Computed values

formula  case  functional  remark  adlayer penetration energy, referenced to the gas-phase molecule [eV]
TaF5 on Al-terminated Al3Ta(110) with 5.0 preadsorbed C2H5 per nm²  lateral cell area: 1.4 nm²  RPBE//rev-vdW-DF2  a rough estimate, and no saddle; the path's top lies elsewhere  2.57
Sc(N(CH3)2)3 adsorbed on Al/Sc-terminated Al3Sc(111) precovered with 3.4 CH3CH(CH2)CH3 per nm²  lateral cell area: 2.03 nm²  rev-vdW-DF2  a rough estimate, and no saddle; the path's top lies elsewhere  0.69
N2O adsorbed on the Mo(110) surface precovered with 8.9 × 10^14 Cl atoms/cm²  lateral cell area: 1.12 nm²  r2SCAN+rVV10//rev-vdW-DF2  a rough estimate, and no saddle  0.38